Calculated properties

Task: estimate the ωB97M-V//r2SCAN+rVV10 result for the reaction O-H* + HfCp(NMe2)3 → O-Hf(C5H5)(NMe2)2* + HNMe2 (HfCp(NMe2)3 = (cyclopentadienyl)tris(dimethylamido)hafnium) at a full inhibitor layer of butyl(dimethylamino)dimethylsilane (bound by SiMe2(nBu)(NMe2) + H* → SiC6H15* + C2H7N; 2.1 per nm²), less one molecule per cell, on amorphous SiO2 with 4.1 OH per nm² (1.45 nm² cell) (remark: not checked against measurements; one patch of a glass that a learned potential made; the slab has a lower form).
Answer: energy change of reaction from isolated reactants to adsorbed products -2.31 eV and net reaction energy with reactants and products at infinite separation -1.61 eV

Task: estimate the r2SCAN+rVV10//rev-vdW-DF2 result for the reaction MoCp(CO)3* → MoCp(CO)2* + CO* on Mo(110) (remark: this method puts whole depositions too far uphill).
Answer: ΔrE for separately adsorbed species 0.05 eV

Task: estimate the DD-PBE0 on HSE06 geometries result for an O monovacancy paired with C substituting for N (V(O)–C(N)) in sinoite (disilicon dinitride oxide) (charge 0, spin 1/2, about C1 symmetry, nucleus: N with 3 Si at 1.72 to 1.73 Å, 2.8 Å from the atom with the most spin).
Answer: ¹⁴N isotropic hyperfine coupling constant 7.97 MHz, ¹⁴N anisotropic hyperfine constant b (A∥ = a + 2b) 1.80 MHz, ¹⁴N quadrupole coupling constant e²qQ/h -2.14 MHz and Voronoi atomic spin population ρ 0.033 electrons

Q: What does r2SCAN on r2SCAN+rVV10 geometries give for an N atom (bonded to 3 F, and to Hf of the surface) of intact adsorbed NF3 on hydroxylated monoclinic HfO2(-111) surface (2.3 terminal OH/nm², 2.3 bridging OH/nm²) (surface coverage 0.76 nm⁻²) (remark: at best metastable, as a reacted form is lower)?
A: The ground-state q_Bader(N) is 0.86 e.

Task: estimate the PBE0-D3(BJ)/SMD//B3LYP-D4 result for the aqueous cleavage of the Si-O bond of Si(CH3)(OH)2-OSiH3 (a cluster model of a low-k organosilicate) by NH2OH (by its O) (3 extra explicit H2O, [etchant] = 1 M, associative pathway) (remark: this method missed its lab check).
Answer: overall free-energy barrier ΔG‡ (25 °C, largest climb from the reactants or any earlier minimum) 95.3 kJ/mol and decadic logarithm of the Eyring–Polanyi rate per bond in s⁻¹ at 25 °C with etchant at 1 mol dm⁻³ -3.9

Task: estimate the RPBE//rev-vdW-DF2 result for the reaction Al(N(CH3)2)(Me-amd)* → Al(N(CH3)2)* + Me-amd* on Al-terminated θ-CuAl2(001) (Me-amd: N,N'-dimethylacetamidinate) (remark: this method puts whole depositions too far uphill).
Answer: ΔrE for separately adsorbed species -0.67 eV

Q: What does DFT (r2SCAN) give for N on O's site in amorphous Ga-Zn oxide (Ga:Zn = 1:1) (at an O site originally bonded to Ga at 1.91 Å, Zn at 1.98 Å, Zn at 2.00 Å, Zn at 2.02 Å, Fermi level at the conduction band minimum, against ½N2 and ½O2) (remark: a learned potential made the glass; not checked against measurements, and a related check on crystals missed; one site in one model)?
A: The defect formation energy, q = +1 is 5.44 eV and the defect formation energy, q = -1 is 4.05 eV.

Task: estimate the DFT (r2SCAN) result for an O atom (bonded to 3 Zn; 3.03 Å from the defect) at interstitial H (charge -1; as H on metal; nearest metals Zn at 1.7 Å, Zn at 1.8 Å, Ga at 2.2 Å, Zn at 2.9 Å and Zn at 3.1 Å) in amorphous oxide with a metal composition of In:Ga:Zn = 1:1:2 (remark: not checked against measurements; a learned potential made the glass; usually not the lowest form at this charge; includes a lasting rearrangement of the glass; without the cell's charged background, about 0.2 eV higher per unit of positive charge; with the core hole its sign may differ).
Answer: initial-state oxygen 1s core-electron binding energy minus its mean value in the film without defects -0.64 eV and change in the atom's initial-state O 1s binding energy on introducing the defect 0.03 eV

Q: What does DFT (r2SCAN) give for the N-decorated (21-31) twin boundary of hcp-Ru (interstitial site, solute coverage 1.07 atoms/nm²)?
A: The minimum N–Ru separation is 1.94 Å, the Bader charge of the N solute is -0.99 e and the solute-induced expansion normal to the boundary (relative to the clean boundary) is 0.06 Å.

Q: What does harmonic transition-state theory on rev-vdW-DF2 give for the reaction Co(acac)3* → Co(acac)2* + acac* on Co/Si-terminated CoSi(100) (acac: acetylacetonate) (remark: this method missed its lab check on barriers; no saddle, and the path may rise further)?
A: The base-10 logarithm of the forward reaction rate constant in s⁻¹ at 200 °C is 4.6, the base-10 logarithm of the forward reaction rate constant in s⁻¹ at 300 °C is 6.2, the base-10 logarithm of the forward reaction rate constant in s⁻¹ at 400 °C is 7.3, the log10(k_rev/s⁻¹) at 300 °C, per site at unit coverages is -9.3 and the log10 of the reaction probability per gas-surface collision at 300 °C is 0.0.

Q: What does PBEsol on HSE06 geometries give for Mg substituting for Al (Mg(Al)) in alpha-aluminium oxide (R-3c, #167) (charge +1, spin 1, about C1 symmetry, nucleus: Al with 6 O at 1.82 to 1.98 Å, 1.87 Å from the atom with the most spin) (remark: the isotropic part lacks core polarization)?
A: The isotropic ²⁷Al HFCC is -8.10 MHz and the axial hyperfine coupling constant b of ²⁷Al with A∥ = a + 2b is 0.23 MHz.

Q: What does DD-PBE0 + transition-state theory with r2SCAN prefactors give for hydrogen interstitial (H_i) in a-In-Ga-Zn-O with In:Ga:Zn = 4:1:1 (remark: a learned potential made the glass; the activation energy is too high, to judge by measurements)?
A: The sample-to-sample spread (σ) of the diffusion activation energy Ea, q = +1, over 100–400 °C is 0.21 eV.